Calculated properties

rutile-type iridium oxide by Ziman's formula (on r²SCAN's electron-phonon coupling, with PBEsol's spin-orbit correction) => phonon-limited TCR at 300 K (r2SCAN, including any SOC correction) 0.562 % per K
CaCu2O4Sr (space group P4/mmm) by r²SCAN+U => ρ 5.32 g/cm^3, energy relative to competing phases 12 meV/atom
AlPtSc (space group Pnma) by the Boltzmann equation for a metal (on r²SCAN's electron-phonon coupling, with PBEsol's spin-orbit correction) => electron mean free path λ at 300 K (r2SCAN, with any SOC correction) 6.5 nm, intrinsic (phonon-limited) resistivity ρ_e-ph at T = 300 K (r²SCAN plus SOC correction, if any) 34.42 μΩ cm, r2SCAN square-wire resistivity ρ (w = 8 nm, T = 300 K, any SOC correction included) 40.5 μΩ cm, Drude relaxation time at 300 K 12.6 fs, resistivity along the most resistive direction divided by that along the least resistive (r²SCAN, any spin-orbit correction included) 2.90, minimum over directions of the phonon-limited resistivity ρ at 300 K (r2SCAN, with SOC correction if any) 26.77 μΩ cm
wurtzite cobalt(II) oxide (space group P63mc) by r²SCAN+U => net magnetic moment μ 0.0 μB per atom
O4SnV (space group I41md) by r²SCAN+U, with HSE06's ε∞ => static k value 143
Mg2VN3 (space group Cmc21) by DD-r²SCANH => DD-r2SCANH minimum direct gap minus fundamental gap 0.36 eV
Pd2Sr3 (space group R-3) by r²SCAN+rVV10 => plasma frequency along the a axis 2.01 eV, ω_p,b 2.01 eV, plasma frequency for light polarized along c 2.60 eV, highest Drude plasma frequency along any direction 2.60 eV
Li2Te3Th (space group C2/m) by HSEsol => computed VBM–CBM gap 1.8 eV
GdBO3 (space group C2/c) by r²SCAN, with HSE06's ε∞ => static k value 12
Bi5Ir2O12 (space group C2/m), gap: HSE06 by r²SCAN, with independent particles => absorber thickness for OD = 3 at λ = 193 nm 67 nm, film n at 193 nm 2.36, k (film, λ = 193 nm) 1.55
Cl4Sr (space group P-1) by HSE06 hybrid DFT => computed VBM–CBM gap 4.0 eV
TaMo3Ga2C2 (space group P3m1), (01-11) surface by r2SCAN meta-GGA => surface energy 2.0 J/m2